Calculated properties

| Compound | Case | Theory | Remark | Result |
|---|---|---|---|---|
| gas-phase reaction e + AlH(CF3) → Al(CF3) + H⁺ + 2e | - | CCSD(T)//ωB97X-D3(BJ) | not checked against measurements | thermochemical threshold at 0 K 15.43 eV |
| the Ca adatom on Ca-terminated C15 Al2Ca(100) | ideal cut, lowest-energy termination | r2SCAN | not checked against measurements; uses lower magnetic states in which it wasn't relaxed; this ideal face wouldn't be stable in equilibrium | Vineyard attempt frequency (along the faster of two perpendicular surface axes) 3.1 THz; magnitude of the saddle's imaginary frequency (along the faster of two perpendicular surface axes) 1.6 THz |